Relaxed structures from a DFT study of O on Sb's site in Al8SbAs7 (F-43m)

They can include metastable forms and reference structures, such as a clean host or a free molecule. Learned potentials proposed many of the starting structures, and made any amorphous part.

A periodic cell (Al32As28OSb3, charge +1), relaxed in DD-RSH-CAM with forces of up to 0.19 eV/Å left:
64
Lattice="0 11.485 0 -11.485 0 0 0 0 11.485" pbc="T T T"
Al -1.275 10.212 1.053
Al -4.293 1.425 1.424
Al -1.434 4.297 1.391
Al -10.061 7.193 1.425
Al -7.189 10.052 1.391
Al -7.202 4.284 1.508
Al -4.216 7.27 1.476
Al -9.754 1.733 1.724
As -0.013 8.748 2.706
As -2.738 11.474 2.707
As -2.864 5.727 2.835
As -5.759 8.622 2.836
As -5.717 2.867 2.865
As -0.028 2.884 2.888
As -8.618 5.768 2.866
As -8.602 11.458 2.888
Al -1.49 7.287 4.157
Al -4.199 9.996 4.158
Al -1.438 1.386 4.301
Al -7.204 1.513 4.285
Al -9.973 4.282 4.285
Al -4.296 4.313 4.31
Al -7.174 7.19 4.31
Al -10.101 10.048 4.3
As -2.865 2.839 5.724
As -5.753 5.733 5.728
As -8.647 8.622 5.723
As -2.888 8.597 5.699
As -0.011 11.475 5.749
As -8.617 2.869 5.772
Sb -0.04 5.763 5.763
Sb -5.724 11.446 5.763
Al -1.468 10.018 7.145
Al -10.063 1.423 7.199
Al -7.171 4.315 7.189
Al -4.33 7.156 7.156
Al -4.216 1.477 7.268
Al -1.491 4.153 7.289
Al -10.008 7.271 7.268
Al -7.333 9.995 7.29
As -5.754 2.843 8.618
As -8.644 5.731 8.619
As -2.888 5.701 8.596
As -5.784 8.599 8.597
As -0.02 2.71 8.748
As -0.057 8.651 8.653
As -2.834 11.429 8.653
As -8.775 11.467 8.748
Al -7.185 1.39 10.044
Al -4.195 4.157 9.998
Al -10.097 4.3 10.045
Al -1.466 7.14 10.02
Al -7.33 7.292 9.998
Al -4.345 10.02 10.021
Al -1.272 1.046 10.219
Al -10.44 10.214 10.218
O -0.332 11.154 11.158
As -8.595 2.891 11.448
Sb -5.72 5.767 11.443
As -2.832 8.653 11.424
As -2.736 2.708 11.472
As -0.007 5.75 11.476
As -8.778 8.751 11.473
As -5.737 11.479 11.475

A periodic cell (Al32As28OSb3, charge -1), relaxed in DD-RSH-CAM with forces of up to 0.20 eV/Å left:
64
Lattice="0 11.485 0 -11.485 0 0 0 0 11.485" pbc="T T T"
Al -9.876 1.133 1.145
Al -1.435 10.219 1.072
Al -4.332 1.432 1.433
Al -1.363 4.229 1.412
Al -10.042 7.218 1.402
Al -7.224 4.279 1.504
Al -4.208 7.213 1.486
Al -7.165 10.014 1.453
As -11.362 2.69 2.688
As -0.026 8.778 2.68
As -2.808 5.701 2.84
As -2.799 11.483 2.752
As -5.73 2.888 2.888
As -8.631 5.768 2.873
As -5.708 8.583 2.876
As -8.546 11.48 2.892
Al -1.368 1.417 4.228
Al -10.001 4.182 4.185
Al -1.449 7.288 4.16
Al -4.192 9.992 4.208
Al -7.219 1.507 4.287
Al -4.271 4.314 4.31
Al -7.184 7.183 4.328
Al -10.059 10.074 4.264
As -2.816 2.843 5.699
Sb -11.469 5.748 5.734
As -5.736 5.736 5.734
As -8.661 8.62 5.739
As -2.836 8.601 5.726
As -11.483 11.477 5.739
As -8.632 2.874 5.772
Sb -5.735 11.448 5.762
Al -10.054 1.408 7.224
Al -4.213 1.488 7.218
Al -7.184 4.328 7.185
Al -4.306 7.167 7.162
Al -1.396 10.006 7.207
Al -1.458 4.173 7.276
Al -10.052 7.326 7.33
Al -7.343 10.017 7.294
As -5.716 2.874 8.588
As -8.659 5.739 8.623
As -2.842 5.733 8.599
As -5.801 8.586 8.588
As -2.891 11.424 8.605
As -0.051 2.696 8.764
As -11.414 8.819 8.814
As -8.747 11.47 8.761
Al -7.179 1.445 10.017
Al -4.195 4.208 9.988
Al -1.396 7.21 10.001
Al -7.337 7.289 10.021
Al -4.37 10.014 10.02
Al -10.067 4.259 10.068
Al -1.442 1.072 10.219
Al -10.358 10.69 10.702
O -0.717 11.17 11.163
As -2.887 8.604 11.428
As -2.801 2.757 11.481
As -8.561 2.891 11.48
As -11.481 5.745 11.472
Sb -5.734 5.759 11.453
As -8.731 8.763 11.476
As -5.758 11.478 11.476

A periodic cell (Al32As28OSb3, net moment 1 μB), relaxed in DD-RSH-CAM with forces of up to 0.29 eV/Å left:
64
Lattice="0 11.485 0 -11.485 0 0 0 0 11.485" pbc="T T T"
As -8.61 2.874 0.011
Al -1.266 10.226 1.055
Al -4.293 1.428 1.424
Al -1.415 4.278 1.418
Al -10.059 7.193 1.424
Al -7.202 10.068 1.421
Al -10.021 1.451 1.455
Al -7.22 4.266 1.505
Al -4.217 7.265 1.48
As -0.01 8.752 2.708
As -2.737 11.476 2.711
As -2.853 5.733 2.844
As -5.748 8.628 2.845
As -8.608 0.017 2.875
As -11.464 2.868 2.868
As -5.714 2.874 2.872
As -8.612 5.771 2.871
Al -1.472 7.29 4.164
Al -4.194 10.011 4.166
Al -1.417 1.416 4.277
Al -7.217 1.509 4.271
Al -9.977 4.265 4.267
Al -4.289 4.315 4.314
Al -7.17 7.195 4.314
Al -10.068 10.066 4.277
As -2.855 2.844 5.729
As -5.746 5.738 5.735
As -8.641 8.628 5.731
As -2.878 8.604 5.702
As -0.004 11.48 5.739
As -8.61 2.875 5.774
Sb -0.022 5.764 5.758
Sb -5.719 11.462 5.759
Al -10.061 1.427 7.2
Al -7.167 4.317 7.197
Al -4.32 7.164 7.162
Al -1.456 10.029 7.152
Al -4.213 1.482 7.27
Al -1.476 4.165 7.287
Al -10.003 7.271 7.272
Al -7.318 10.008 7.285
As -5.748 2.848 8.628
As -8.638 5.735 8.629
As -2.88 5.705 8.602
As -5.78 8.602 8.601
As -0.023 2.715 8.747
As -0.038 8.66 8.66
As -2.829 11.445 8.656
As -8.765 11.467 8.743
Al -4.193 4.167 10.012
Al -1.457 7.149 10.03
Al -7.317 7.289 10.012
Al -4.337 10.026 10.028
Al -7.206 1.418 10.062
Al -10.069 4.274 10.062
Al -1.262 1.047 10.238
Al -10.423 10.228 10.236
O -0.411 11.096 11.102
As -2.834 8.652 11.444
As -2.735 2.718 11.474
As -0.002 5.74 11.476
Sb -5.723 5.761 11.46
As -8.763 8.749 11.475
As -5.744 11.481 11.476
